DFT results

La4PSeTe2 (P2/m, no. 10)
functional: r²SCAN+rVV10
band centre from the Fermi level (filled shells, Te 5s): -11.95 eV
electrons per atom (filled shells, Te 5p): 4.4
band centre from the Fermi level (filled shells, Te 5p): -3.63 eV
electrons per atom (filled shells, Se 4p): 4.4
band centre from the Fermi level (filled shells, Se 4p): -4.41 eV

Ag5Te4Tl (Immm, no. 71)
functional: r²SCAN+rVV10
band centre from the Fermi level (filled shells, Te 5s): -11.43 eV
electrons per atom (filled shells, Te 5p): 4.6
band centre from the Fermi level (filled shells, Te 5p): -2.79 eV

Y2Al2Ge2C (I4/mmm)
functional: r²SCAN
band centre from the Fermi level (filled shells, Ge 4p): -2.44 eV
electrons per atom (filled shells, C 2p): 3.7
band centre from the Fermi level (filled shells, C 2p): -3.95 eV

BaGaBi2 (P4/mmm)
functional: r²SCAN+rVV10
band centre from the Fermi level (filled shells, Bi 6s): -10.63 eV
electrons per atom (filled shells, Bi 6p): 3.5
band centre from the Fermi level (filled shells, Bi 6p): -2.20 eV

AsBiCa2Ga (P2_1/m, no. 11)
functional: r²SCAN+rVV10
band centre from the Fermi level (filled shells, Bi 6p): -2.40 eV
electrons per atom (filled shells, As 4s): 1.7
band centre from the Fermi level (filled shells, As 4s): -10.67 eV
electrons per atom (filled shells, As 4p): 4.5
band centre from the Fermi level (filled shells, As 4p): -2.41 eV

Mn2Rb2Se6U (C2/m, no. 12)
functional: r²SCAN+rVV10
band centre from the Fermi level (filled shells, U 5f): -1.17 eV
electrons per atom (filled shells, Se 4p): 4.7
band centre from the Fermi level (filled shells, Se 4p): -2.60 eV

C3Sn4Y10 (I4/mmm, no. 139)
functional: r²SCAN
band centre from the Fermi level (filled shells, C 2p): -2.53 eV

Hf2InSb3 (P-4m2)
functional: r²SCAN
band centre from the Fermi level (filled shells, Sb 5s): -9.42 eV
electrons per atom (filled shells, Sb 5p): 3.5
band centre from the Fermi level (filled shells, Sb 5p): -2.94 eV

SbSe2Y3 (Immm, no. 71)
functional: r²SCAN+rVV10
band centre from the Fermi level (filled shells, Se 4p): -5.15 eV

Hf3TiAs2P2 (P3m1)
functional: r²SCAN
band centre from the Fermi level (filled shells, As 4p): -3.55 eV
electrons per atom (filled shells, P 3p): 3.8
band centre from the Fermi level (filled shells, P 3p): -4.49 eV

InPd3Sb4Sr2 (P-4m2, no. 115)
functional: r²SCAN+rVV10
band centre from the Fermi level (filled shells, Sb 5s): -9.77 eV
electrons per atom (filled shells, Sb 5p): 3.7
band centre from the Fermi level (filled shells, Sb 5p): -3.46 eV

K2NpPd2S4 (C2/m, no. 12)
functional: r²SCAN
band centre from the Fermi level (filled shells, Np 5f): -0.95 eV
electrons per atom (filled shells, S 3p): 4.7
band centre from the Fermi level (filled shells, S 3p): -3.21 eV